Crystal  Space group  Case  Functional  Remark  Result
ClF3 adsorbed on NH2/NH3-terminated GaN(0001), 3 NH2 and 1 NH3 per 4 top Ga atoms  -  coverage 0.95 per nm², reacted: split into F2Cl (unbound) and F (on N), 1 Cl-F bond opened  ωB97M-V//r2SCAN+rVV10  not checked against measurements; the slab has an unscreened polarization field; other products may be lower  adsorption energy with surface reaction, referenced to the gas-phase molecule (exothermic negative) -2.33 eV
ordered Hf0.5Zr0.5O2  Pc  Rh_Hf center, polar orthorhombic phase, Hf and Zr in alternate (001) planes, charge 0, spin 1/2, about C1 symmetry, nucleus: Zr with 7 O at 2.06 to 2.29 Å, 3.62 Å from the atom with the most spin  DD-PBE0 on HSE06 geometries  hardly checked against measurements for such a metal; the isotropic part lacks core polarization  axial hyperfine parameter b of ⁹¹Zr (defined by A∥ = a + 2b) -2.47 MHz